gas-phase dissociative ionization e⁻ + FeMe2 → FeMe + CH3⁺ + 2 e⁻ / r²SCAN-D4//ωB97X-D3(BJ) (remark: not checked against measurements) / thermodynamic threshold (T = 0 K): 12.42 eV
the gas-phase dissociative electron attachment e⁻ + Ru(CNMe) → Ru + CNMe⁻ (as loosely held pieces), CNMe: methyl isocyanide / r²SCAN-D4//ωB97X-D3(BJ) (remark: not checked against measurements; an atom's spin-orbit lowering may be too small) / thermodynamic threshold (T = 0 K): 2.28 eV
the gas-phase dissociative ionization e⁻ + BMe3(NCMe) → BMe3⁺ + MeCN + 2 e⁻, NCMe: acetonitrile / PBE0-D3(BJ)//ωB97X-D3(BJ) (remark: not checked against measurements) / thermodynamic threshold (T = 0 K): 9.81 eV
dissociative electron ionisation of isolated Al(O2CH)3 (products: Al(O2CH)2, rearranged O2CH⁺, 2 e⁻) / CCSD(T)//ωB97X-D3(BJ) (remark: not checked against measurements) / thermodynamic threshold (T = 0 K): 13.57 eV
gas-phase dissociative electron attachment e⁻ + Cu(OMe)2 → Cu(OMe)⁻ + OCH3 / B2GP-PLYP-D3(BJ)//ωB97X-D3(BJ) (remark: not checked against measurements; the double hybrid and the other functionals disagree) / thermodynamic threshold (T = 0 K): 0.81 eV
formation of the TeH⁺/Cl⁻ ion pair in electron collisions with free TeHCl molecules / ωB97M-V//ωB97X-D3(BJ) (remark: not checked against measurements) / thermodynamic threshold (T = 0 K): 7.94 eV
dissociative attachment of a free electron to an isolated ZrO molecule to form Zr⁻ and O / CCSD(T)//ωB97X-D3(BJ) (remark: not checked against measurements; some of this molecule's thresholds have a large triples correction; a ground state's spin is unsure; an atom's spin-orbit lowering may be too small) / thermodynamic threshold (T = 0 K): 7.52 eV
the gas-phase dissociative ionization e⁻ + AlH3(NCMe) → AlH2(NCMe) + H⁺ + 2 e⁻, NCMe: acetonitrile / CCSD(T)//ωB97X-D3(BJ) (remark: not checked against measurements) / thermodynamic threshold (T = 0 K): 17.08 eV
gas-phase dissociative ionization e⁻ + HfCl3(StBu) → HfCl3 + StBu⁺ (rearranged) + 2 e⁻ / PBE0-D3(BJ)//ωB97X-D3(BJ) (remark: not checked against measurements) / thermodynamic threshold (T = 0 K): 10.22 eV
the gas-phase dissociative electron attachment e⁻ + TiEtCl → TiCl⁻ + C2H5 / PBE0-D3(BJ)//ωB97X-D3(BJ) (remark: not checked against measurements) / thermodynamic threshold (T = 0 K): 1.48 eV
formation of the PI⁺/I⁻ ion pair in electron collisions with free PI2 molecules / ωB97M-V//ωB97X-D3(BJ) (remark: not checked against measurements) / thermodynamic threshold (T = 0 K): 7.62 eV
gas-phase dissociative electron attachment e⁻ + SnCl(OEt) → Sn(OEt) + Cl⁻ / ωB97M-V//ωB97X-D3(BJ) (remark: not checked against measurements) / thermodynamic threshold (T = 0 K): 0.60 eV